Simulation summary

| formula | symmetry | method | log moment slope with log volume | hydrostatic bulk modulus [GPa] |
|---|---|---|---|---|
| Ti5Cu2Ga5 | C2/m | DFT-r2SCAN | 3.10 | 124 |
| MnMo3Nb4 | P4/mmm, #123 | DFT-r2SCAN | 3.15 | 185 |
| YV2B6 | P6/mmm | DFT-r2SCAN | 2.74 | 200 |
| AsCoY2 | Amm2, #38 | DFT-r2SCAN | 0.93 | 81.4 |
| MnFeAl2 | I4/mmm | DFT-r2SCAN | 0.91 | 119 |
| NiS6Ti3 | R-3, #148 | DFT-r2SCAN | 4.01 | 67.1 |
| B4Mn2Ta | Immm, #71 | DFT-r2SCAN | 1.35 | 262 |
| V4Cr3 | Cm | DFT-r2SCAN | 7.79 | 124 |
| MnO9Sb2Sr3 | P-3m1, #164 | r²SCAN+U | 0.08 | 147 |
| Ir2MnV | P4/mmm, #123 | DFT-r2SCAN | 1.78 | 238 |
| BiTi3 | Pm-3n, #223 | DFT-r2SCAN | 0.81 | 110 |
| IrMn4V5 | P4/mmm, #123 | DFT-r2SCAN | 1.87 | 110 |